With r2SCAN meta-GGA, we obtain for NaCl-type YbP an ytterbium 5d occupation number per atom of 2.0, an ytterbium 4f occupation number per atom of 13.4, a band center ε_4f − E_F of occupied Yb states of -0.95 eV, a phosphorus 3p occupation number per atom of 3.7 and a band center ε_3p − E_F of occupied P states of -1.66 eV.
With r2SCAN+rVV10, we obtain for orthorhombic Ba3Sb2O (space group Pbam) an elastic constant C11 of 58.7 GPa, an elastic constant C12 of 19.5 GPa, an elastic constant C13 of 25.5 GPa, an elastic constant C22 of 54.8 GPa, an elastic constant C23 of 24.5 GPa and an elastic constant C33 of 70.0 GPa.